TiHf3N2 in Amm2, point defect V_Hf^{0} (site 1 of 2), 24-atom cell | DFT-PBEsol | mean density of states in a window of roughly ±0.4 eV centred on E_F 0.561 states/eV per atom